Computed values

With r2SCAN, we obtain for a (100) slab of monoclinic lead metaborate (P2_1/c) a γ_surf of 0.44 J m-2. With r2SCAN, we obtain for a (01-12) slab of rhombohedral Ba2Cu2Te (R-3m) a γ_surf of 0.46 J m-2. Calculations on the (021) surface of Ba2Lu2Se5 (Cmc21) with r2SCAN yield a γ_surf of 0.57 J m-2. Calculations on a (101) slab of orthorhombic BaLaSiO3N (Pnma) with r2SCAN yield a γ_surf of 0.91 J m-2. Calculations on the (11-20) surface of RbTaO3 (P63/mmc) with r2SCAN yield a γ_surf of 0.58 J m-2. Calculations on a (010) slab of triclinic Hf2Ta4Rh7Sb7 (P1) with r2SCAN (remark: may be polar) yield a γ_surf of 1.70 J m-2. With r²SCAN+U, we obtain for the (010) surface of CaNiGe2O6 (C2/c) a γ_surf of 0.95 J m-2. Calculations on a (130) slab of orthorhombic Sc4SiS2 (Cmcm) with r2SCAN yield a γ_surf of 0.95 J m-2. Calculations on the (111) surface of TaNbRe2 (Fm-3m) with r2SCAN yield a γ_surf of 3.61 J m-2. With r²SCAN+rVV10, we obtain for the (110) surface of half-Heusler TaFeSb (F-43m) (no spin) a γ_surf of 2.53 J m-2. With r²SCAN+rVV10, we obtain for a (100) slab of burnt lime a γ_surf of 0.94 J m-2. Experimentally, CaO (Fm-3m) has a mean surface energy of 1.31 J/m² (298 K, surface enthalpy). Calculations on a (104) slab of orthorhombic Sc6HfZr2 (Amm2) with PBEsol yield a γ_surf of 1.54 J m-2. With r2SCAN, we obtain for a (102) slab of tetragonal FeRh2Zn (P4/mmm) a γ_surf of 2.12 J m-2. Calculations on the (2-1-12) surface of CaAs2O6 (P-31m) with r2SCAN yield a γ_surf of 0.98 J m-2. With r²SCAN+rVV10, we obtain for a (0001) slab of trigonal SnSb2I2 (P-3m1) a γ_surf of 0.12 J m-2. Calculations on a (10-10) slab of hexagonal Be3AlN3 (P6_3/mmc) with r2SCAN yield a γ_surf of 1.65 J m-2. Calculations on a (032) slab of monoclinic AgCuZnSiS4 (Pc) with r2SCAN (remark: perhaps lowered by a distortion) yield a γ_surf of 0.40 J m-2. With r2SCAN, we obtain for a (001) slab of tetragonal CsSrRu2Rh2Ge2As2 (P-4m2) a γ_surf of 0.33 J m-2. With r2SCAN, we obtain for the (100) surface of NiZnAs (P-43m) (no spin) a γ_surf of 1.09 J m-2. With r2SCAN, we obtain for a (10-14) slab of rhombohedral Sc2ON (R-3m) a γ_surf of 1.39 J m-2. Calculations on the (30-31) surface of YHf2 (P6/mmm) with r2SCAN yield a γ_surf of 1.54 J m-2. Calculations on a (10-10) slab of hexagonal BaPt2Au3 (P6/mmm) with r2SCAN yield a γ_surf of 1.04 J m-2. Calculations on a (20-21) slab of hexagonal LaOs2B2 (P6_222) with r²SCAN+rVV10 yield a γ_surf of 2.10 J m-2. Calculations on the (11-20) surface of CuCoO2 (P63/mmc) (no spin) with r²SCAN+U yield a γ_surf of 1.84 J m-2.